DFT results

| Crystal | Symmetry | Case | Method | Remark | Result |
|---|---|---|---|---|---|
| FrSnTe3 | P-1 | - | PBEsol | doubtful: it relaxed to a cell whose proportions differ from the given one's by over 8% | transverse elastic wave velocity in the polycrystal 0.902 km s⁻¹; Debye temperature from elastic wave velocities 86.50 K |
| Li2HgSnTe4 | I-42m | - | DD-RSH-CAM | - | calculated largest spacing between adjacent energy levels near the Fermi level 1.275 eV; calculated highest occupied to lowest unoccupied eigenvalue gap 1.275 eV |
| La3As2S | P-3m1 | (11-20) surface, 12.8 Å film | PBEsol | - | surface energy 1.20 J/m2 |
| Li4Ti5O12 | C2/c | substitutional Ga on the Ti site (Ga_Ti) (site 1 of 3), sublattice concentration 1/10 | r2SCAN | - | a-axis lattice constant 8.354 Å; length of lattice vector b 8.335 Å; lattice constant c 13.20 Å; ⟨d_NN⟩ (dopant site, 6-fold coordination) 1.991 Å; change in cell volume per atom 0.218 % |